Computed values

WNiAl in Cmmm was studied in DFT-LDA, where its DOS within ~0.2 eV of E$_F$ equals 0.635 states/eV per atom.

MoZrCN in P4mm was studied in r2SCAN meta-GGA, where its DOS within ~0.2 eV of E$_F$ equals 0.538 states/eV per atom.

AgPtCu$_2$ in P2/c was studied in r2SCAN meta-GGA, where its DOS within ~0.2 eV of E$_F$ equals 0.351 states/eV per atom.

Ti$_2$HfMoC$_4$ in C2/m was studied in optB86b-vdW, where its DOS within ~0.2 eV of E$_F$ equals 0.340 states/eV per atom.

Within HLE17, Au3Cu4Si in P4/mmm (at 9 GPa) is found to have a DOS within ~0.2 eV of E$_F$ of 0.246 states/eV per atom.

Zr2N2Te in P-3m1 (+1.5% uniaxial strain along [11-20]) was studied in HSE06 hybrid DFT, where its DOS within ~0.2 eV of E$_F$ equals 0.068 states/eV per atom.

Sc$_5$Ta$_4$S in I4/mmm was studied in DFT (PBEsol) (remark: doubtful), where its DOS within ~0.2 eV of E$_F$ equals 0.906 states/eV per atom.

Co$_3$Pt$_3$Cu in Cm (+2.25% shear, axes [001] and [010]) was studied in r2SCAN meta-GGA, where its DOS within ~0.2 eV of E$_F$ equals 0.720 states/eV per atom, its spin polarization near E$_F$ equals -59.38 % and its largest atomic spin magnetic moment equals 2.085 μ_B.

1T-TiS2 in P-3m1 (-2% uniaxial strain along [0001]) was studied in DFT-LDA, where its DOS within ~0.2 eV of E$_F$ equals 0.222 states/eV per atom, its mean Fermi speed equals 3.793 10⁵ m/s, its strain energy E$_s$ equals 1.672 meV atom⁻¹ and its tension-positive uniaxial stress equals -1.605 GPa.

tantalum(IV) sulfide in Fmm2 (with the lattice vectors of CrS$_2$) was studied in r2SCAN+D3(BJ), where its DOS within ~0.2 eV of E$_F$ equals 0.770 states/eV per atom and its mean Fermi speed equals 2.804 10⁵ m/s.

palladium monogermanide in P6$_3$/mmc was studied in HSE06 hybrid DFT, where its DOS within ~0.2 eV of E$_F$ equals 0.321 states/eV per atom, its mean Fermi speed equals 10.01 10⁵ m/s, its modulus of rigidity (Hill average) equals 24.70 GPa, its polycrystalline Young's modulus (Hill) equals 69.90 GPa, its energy per atom referenced to the Pnma structure equals 106.7 meV atom⁻¹ and its Poisson's ratio (Voigt–Reuss–Hill average) equals 0.415.

RuCo$_3$ in P$\bar{6}$m2 was studied in DFT-LDA, where its DOS within ~0.2 eV of E$_F$ equals 1.081 states/eV per atom, its mean Fermi speed equals 3.329 10⁵ m/s, its spin polarization near E$_F$ equals -13.13 % and its largest atomic spin magnetic moment equals 1.504 μ_B.

Within DFT-LDA, CoNi$_3$SiGe in P$\bar{6}$m2 is found to have a DOS within ~0.2 eV of E$_F$ of 0.620 states/eV per atom.

hexagonal tricobalt nitride (biaxial ε$_∥$ = -1%, (11$\bar{2}$0) plane) was studied in vdW-DF2, where its DOS within ~0.2 eV of E$_F$ equals 1.302 states/eV per atom, its spin polarization near E$_F$ equals -34.74 % and its largest atomic spin magnetic moment equals 0.686 μ_B.

Within N12, SiC in P-4m2 (+1% biaxial strain in the (001) plane, other dimensions held) is found to have a DOS within ~0.2 eV of E$_F$ of 0.215 states/eV per atom, a strain energy E$_s$ of 2.505 meV atom⁻¹ and an average in-plane stress (σ$_{xx}$ + σ$_{yy}$)/2 (tensile > 0) of 4.011 GPa.

Ni$_7$Ag in Fm$\bar{3}$m (with the lattice vectors of Cu$_7$Ag) was studied in HSE12 (remark: doubtful: the run may have ended in a false, metastable or unconverged electronic or spin state), where its DOS within ~0.2 eV of E$_F$ equals 0.314 states/eV per atom, its spin polarization near E$_F$ equals -28.69 % and its largest atomic spin magnetic moment equals 1.048 μ_B.

Within r2SCAN meta-GGA, BiTeSe3 in P21/m (at 6 GPa) is found to have a DOS within ~0.2 eV of E$_F$ of 0.113 states/eV per atom.

L12 Pt$_3$Ag in Pm$\bar{3}$m (+2.25% [111] uniaxial strain, lateral dimensions fixed) was studied in HSE06 hybrid DFT, where its DOS within ~0.2 eV of E$_F$ equals 0.564 states/eV per atom.

Within r2SCAN+rVV10, TaPtS$_4$ in P2/m is found to have a DOS within ~0.2 eV of E$_F$ of 0.531 states/eV per atom.

PdAu in R$\bar{3}$m was studied in DFT (PBEsol), where its DOS within ~0.2 eV of E$_F$ equals 0.705 states/eV per atom and its mean Fermi speed equals 4.888 10⁵ m/s.

TaMoCo in P3m1 was studied in DFT (PBEsol), where its DOS within ~0.2 eV of E$_F$ equals 1.166 states/eV per atom, its mean Fermi speed equals 3.277 10⁵ m/s, its spin polarization near E$_F$ equals -9.95 % and its largest atomic spin magnetic moment equals 0.608 μ_B.

Within r2SCAN-L, Cu3AsS4 in Pm is found to have a DOS within ~0.2 eV of E$_F$ of 0.449 states/eV per atom.

Within HISS, Ba$_3$Pd$_2$P$_4$ in C2/m (remark: doubtful) is found to have a DOS within ~0.2 eV of E$_F$ of 0.122 states/eV per atom.

strontium digallide in P6/mmm was studied in LAK, where its DOS within ~0.2 eV of E$_F$ equals 0.414 states/eV per atom and its mean Fermi speed equals 5.749 10⁵ m/s.

Within r2SCAN meta-GGA, TaPt$_3$ in Pm$\bar{3}$m (biaxial ε$_∥$ = -1%, (110) plane) is found to have a DOS within ~0.2 eV of E$_F$ of 1.172 states/eV per atom, a mean Fermi speed of 2.656 10⁵ m/s, a strain energy E$_s$ of 2.719 meV atom⁻¹ and an average in-plane stress (σ$_{xx}$ + σ$_{yy}$)/2 (tensile > 0) of -2.693 GPa.

Within LDA (VWN)+SOC, HfPo in P6$_3$/mmc is found to have a DOS within ~0.2 eV of E$_F$ of 0.611 states/eV per atom and a mean Fermi speed of 2.273 10⁵ m/s.

Within r2SCAN meta-GGA, Mo$_2$GaC in P$\bar{6}$m2 (+1.5% shear, axes [1$\bar{1}$00] and [11$\bar{2}$0]) (remark: doubtful: the average over energy may be far from the value at the Fermi level itself, and can even change the other way) is found to have a DOS within ~0.2 eV of E$_F$ of 0.549 states/eV per atom.

Pd$_6$AgAl$_2$ in Fmmm (with the lattice vectors of Pd$_6$CuAl$_2$) was studied in r2SCAN+rVV10, where its DOS within ~0.2 eV of E$_F$ equals 0.315 states/eV per atom.

Within DFT-LDA, Ti2VAu in P42/mmc is found to have a DOS within ~0.2 eV of E$_F$ of 0.820 states/eV per atom.

YCu$_4$Al$_2$ in I4/mmm was studied in DFT (PBEsol), where its DOS within ~0.2 eV of E$_F$ equals 0.378 states/eV per atom.

Within DFT-LDA, V$_4$WC$_4$N in R$\bar{3}$m is found to have a DOS within ~0.2 eV of E$_F$ of 0.492 states/eV per atom.

A nanosheet of Mo2 Re1 S8 W1 was studied in DFT-LDA, where its DOS within ~0.2 eV of E$_F$ equals 0.378 states/eV per atom.